Calculated properties

ordered ZnS$_{0.625}$Se$_{0.375}$ [P3m1] (biaxially strained by -2% in the (0001) plane) was studied in PET-MAD-S 1.6 (machine-learned potential), where its V/N equals 20.2 Å3/atom.

YBi$_2$ [Cmcm] was studied in DFT-PBEsol, where its formation energy per atom equals -0.62 eV/atom.